## InAl5N6(10-10) (#157), 9.6 Å thick layer
DFT-LDA results
ionization energy: 6.28 eV

## wurtzite MgO (P63mc), (11-20) surface, 16.5 Å film
PW91 results
ionization energy: 5.66 eV
measured: MgO (Fm-3m): ionisation energy 6.7 eV (MIES)

## Ga3Al2Sb5 (Imm2), (100) surface, 6.5 Å film
GGA-PBEsol results
ionization energy: 4.67 eV

## AlGa3P2As2(010) (#8), 3.9 Å thick layer
GGA-PBEsol results
ionization energy: 5.50 eV

## Al4PAs3 (Cm), (010) surface, 9.9 Å film
PBE0@PBE results
ionization energy: 6.29 eV

## α-cristobalite-like CO2 (P41212), (001) surface, 9.9 Å film
BLYP results
ionization energy: 9.10 eV

## ordered Sn0.75Ge0.25S, sheet
rSCAN results
remark: doubtful: it relaxed to a cell whose proportions differ from the given one's by over 8%
ionization energy: 5.16 eV

## Ta2O5(010) (#65), 19.5 Å thick layer
HSE06@PBE results
ionization energy: 6.82 eV

## AgO4I(110) (#121), 14.7 Å thick layer
HSE06@PBE results
ionization energy: 7.98 eV

## Ag3PS4(100) (#31), 7.5 Å thick layer
r²SCAN results
ionization energy: 5.88 eV

## InBNP(11-20) (#156), 10.1 Å thick layer
PW91 results
ionization energy: 4.58 eV

## Ga2O3, (100) film, thickness ~12 Å, In replacing the outermost Ga atoms
GGA-PBE results
ionization energy: 6.68 eV

## CdV2O6 (C2/m), (010) surface, 7.2 Å film
HSE results
ionization energy: 8.54 eV

## corundum-type In2O3(10-11), 6.9 Å thick layer
GGA-PBE results
ionization energy: 7.83 eV
measured: In2O3 (Ia-3): ionisation energy 8.15 eV

## GaInAsBi(11-20) (#156), 6.5 Å thick layer
DFT-LDA results
ionization energy: 4.92 eV

## MnP2SnS6, sheet
GGA-PBE results
ionization energy: 5.24 eV

## In4AlP2As3 (R3m), (11-20) surface, 4.2 Å film
GGA-PBE results
ionization energy: 5.34 eV

## PtS2 (#164), sheet, 1 ML
GGA-PBEsol results
ionization energy: 6.49 eV

## CsBrF (I4/mmm), (110) surface, 6.1 Å film
HSE06@PBE results
ionization energy: 6.53 eV

## AlH3 (R-3c), (11-20) surface, 9.0 Å film
HSE06@PBE results
remark: doubtful: the step to a band edge, which was taken from another method's bands, may not hold here
ionization energy: 7.30 eV

## NaNCO(11-20) (#160), 5.2 Å thick layer
GGA-PBE results
ionization energy: 5.90 eV

## ordered Zn0.5Hg0.5Te(11-20) (#160), 11.3 Å thick layer
r²SCAN+rVV10 results
ionization energy: 5.31 eV

## Sn2ZnO5(001) (#63), 10.4 Å thick layer
HSE06@PBE results
ionization energy: 8.01 eV

## β-NaS(11-20), 9.0 Å thick layer
GGA-PBE results
ionization energy: 4.08 eV